Calculated properties

Crystal & Case & Theory & Remark & Bulk energy of the parent phase with respect to monoclinic P21/c bulk [meV per cation] \\
\hline
unsupported 8-cation-layer HfO2 (110) slab cleaved from the cubic Fm-3m phase & after adsorption of 3 H2O per 36 Å² on each of the two surfaces & LDA on r²SCAN+rVV10 geometries & not checked against measurements & 166.0 \\
a free-standing (001) film of 6 cation layers cut from polar orthorhombic (Pca21) ZrO2 & polar axis c, with 2 H2O taken up on each face per 27 Å² cell, faces named by its polarization as cut & PBEsol on r²SCAN+rVV10 geometries & not checked against measurements & 52.3 \\
substrate-free Hf0.5Zr0.5O2 film 4 cation layers thick, cut parallel to the (001) plane of the monoclinic P21/c crystal & alternating Hf and Zr planes, in-plane lattice parameters relaxed, as-cut areas used, clean surfaces & r²SCAN on r²SCAN+rVV10 geometries & not checked against measurements & 0.3 \\